crystal; system; theory; remark; theoretical smallest direct gap [eV]
ordered In0.5Ga0.5S; ultrathin sheet, two layers, turned 180°, S over a hollow; LAK; -; 2.226
zirconium disulfide; ultrathin sheet, two layers, turned 180°, S over S; DFT (r2SCAN); -; 1.962
Zn2PI; ultrathin sheet, two layers, turned 180°, I over P; PBE+D3(BJ); -; 0.750
InGaO2; sheet, two layers, turned 180°, O over a hollow; PBE+D3(BJ); doubtful: the smearing may have much effect on the result; 0.856
GeScSbSe4; ultrathin sheet, two layers, turned 180°, Se over Se; DFT-LDA; doubtful: the gap is so narrow that the bands may be crossed or inverted; 0.092
WSeTe; ultrathin sheet; DFT (PBE); -; 1.424
BiSbSe2Te; sheet; DFT-LDA; -; 1.174
indium monotelluride; ultrathin sheet, two layers, parallel, Te over a hollow; PBE+D3(BJ); -; 1.057
SnS2; sheet, two layers, turned 180°, S over S; r²SCAN+D3(BJ); -; 2.040
ordered In0.5Ga0.5Se; ultrathin sheet, two layers, turned 180°, Se over Se; HSEsol; -; 2.037
platinum diselenide; ultrathin sheet, two layers, parallel, Se over Se; r²SCAN+rVV10; -; 1.374
Sb2SeTe2; ultrathin sheet; MS2; -; 0.958
MoSTe; ultrathin sheet; hybrid DFT (HSE06); -; 2.089
SbBiSeTe2; ultrathin sheet, two layers, parallel, Te over Te; hybrid DFT (HSE06); -; 1.071
platinum disulfide; ultrathin sheet, two layers, turned 180°, S over a deeper S; DFT (PBE); -; 1.381
SbNbC2; ultrathin sheet; DFT-LDA; -; 1.650